Computed values

When Y5O4(TeO3)2Br3 (space group C2/m) is calculated with DFT-HSE06, the calculated electronic band gap is 4.56 eV. We ran DFT-r2SCAN on Y4ON3 (space group Pm-3m) and found that its volume is 14.4 Å³ per atom.